Within rev-vdW-DF2, (P₂Cl₂)(AsCl₃)₄ (P1̄, No. 2) is found to have a mass per unit volume of 2.33 g/cc and an energy above the convex hull of competing phases of 76 meV per atom.